Simulation summary

1. IrMn₃ (P6₃/mmc, hexagonal): DFT (LDA) volume 11 Å³/atom
2. Al₂AuPd₆ (Fmmm, orthorhombic): r²SCAN+rVV10 E_form -0.6 eV atom⁻¹
3. CuRu (Pm-3m, cubic): revTPSS N(E) within ~0.2 eV of EF 1.318 states/eV per atom, mean Fermi velocity ⟨vF⟩ 3.623 10⁵ m/s
4. CdHgTe₈Zn₆ (Cm, monoclinic), +1.5% uniaxial strain along [010]: DFT-r2SCAN a-axis length 29.93 Å, b lattice parameter 4.452 Å, cell parameter along the c axis 7.541 Å, calculated density 5.895 g/cm^3, avg. NN distance rNN 2.672 Å, shortest Cd–neighbor distance in the first coordination shell 2.782 Å
5. Ta6ON5 (I4/mmm): SevenNet-0 (machine-learned potential) Voigt–Reuss–Hill shear modulus 95.72 GPa, Hill Young's modulus EH 256.6 GPa, elastic stiffness c11 372.1 GPa, elastic stiffness c12 212.4 GPa, elastic stiffness c13 188.4 GPa, elastic stiffness c33 499.7 GPa
6. Nb₃Se₁₀V (Pm, monoclinic), +2% biaxial strain in the (001) plane, other dimensions held: HSE03 computed lowest direct band-gap energy E_dir 0.362 eV
7. Co₇CuNb₃Ti (R3m, rhombohedral), -4.5% uniaxial strain along [11-20]: DFT-r2SCAN avg. transverse strain εT 1.415 %
8. O₂PbV (R-3m, rhombohedral): DFT-r2SCAN calculated density 8.296 g/cm^3, avg. NN distance rNN 2.155 Å, a-axis length 3.117 Å, cell parameter along the c axis 20.71 Å, Pb-site bond length averaged over the 2 nearest neighbours 2.468 Å
9. IOSc (Pmmn, orthorhombic): r²SCAN+D3(BJ) volume 23 Å³/atom
10. Al₃PtTi₂ (Cmmm, orthorhombic): PET-OMat-S (machine-learned potential) Voigt–Reuss–Hill shear modulus 69.06 GPa, Hill Young's modulus EH 175.6 GPa, Poisson's ratio from the Hill-averaged bulk and shear moduli 0.272, longitudinal acoustic velocity (polycrystalline average) 5.771 km s⁻¹, transverse acoustic velocity vT in polycrystalline form 3.232 km s⁻¹, Debye temperature (elastic) 429.0 K
11. CuIn₅ (P4/mmm, tetragonal), -4.5% biaxial strain in the (100) plane: r²SCAN+D3(BJ)-ATM volume 22 Å³/atom
12. Ca2Hg6S5Se3 (P3m1): DFT-r2SCAN E_form -0.7 eV atom⁻¹
13. Bi₅Hg₂In (Cm, monoclinic): DFT-HSE06 (remark: doubtful: it includes the strain energy of another functional's geometry) E_form 0.1 eV atom⁻¹
14. Ag₈Ta (I4/mmm, tetragonal), -0.8% biaxial strain in the (001) plane: DFT-PBEsol N(E) within ~0.2 eV of EF 0.595 states/eV per atom, E_strain 0.404 meV atom⁻¹, avg. in-plane stress (+ = tension) -0.533 GPa
15. MnSb₂Ti (P-3m1, trigonal), spins up-up-down: DFT (LDA) N(E) within ~0.4 eV of EF 0.997 states/eV per atom, spin polarization ratio near the Fermi energy -4.65 %, largest local spin magnetic moment μ_spin 2.714 μB, energy relative to the ferromagnetically initialized state 80.76 meV per Mn atom
16. B₂Zr₃ (P4/mbm, tetragonal): DFT-r2SCAN E_form -0.5 eV atom⁻¹
17. O₂Se (P2₁2₁2₁, orthorhombic), at 3 GPa: HSE06+BSE EB of the lowest-lying direct exciton 0.819 eV, lowest dipole-allowed exciton energy 4.276 eV, real part of the complex refractive index at 589 nm with excitonic effects 2.279; vs lab value: O2Se (P42/mbc) at ambient pressure: refractive index 1.76 (at 589 nm)
18. Sc2RuPd (Fm-3m): HLE17 N(E) within ~0.2 eV of EF 0.489 states/eV per atom, mean Fermi velocity ⟨vF⟩ 4.175 10⁵ m/s
19. B₂Ga₅N₈Sc (P3m1, trigonal), on the lattice of ScAl5B2N8: DFT-PBEsol computed lowest direct band-gap energy E_dir 2.473 eV
20. Ge₃Si₂Y₂ (C2/m, monoclinic): DFT-PBEsol Debye temperature (elastic) 315.2 K
21. SrGaF5 (Immm): DFT-r2SCAN conduction-band effective mass 0.57 m_0
22. Zn4Sn4PNAs6 (P1): DFT-PBEsol E_form -0.1 eV atom⁻¹
23. Nb (Fd-3m, cubic): DFT-r2SCAN N(E) within ~0.2 eV of EF 0.959 states/eV per atom, Voigt–Reuss–Hill shear modulus 48.63 GPa, Hill Young's modulus EH 133.7 GPa, elastic stiffness c11 251.0 GPa, elastic stiffness c12 141.7 GPa, elastic stiffness c44 44.97 GPa; vs lab value: Nb (bcc, Im-3m): shear modulus 39 GPa, Young's modulus 105 GPa (298 K)
24. C₄H₆O₂S₂ (P-1, triclinic): PET-OMAD-S+D3(BJ) (machine-learned potential) (remark: without LO-TO splitting) highest optical phonon frequency at Γ 3067 cm-1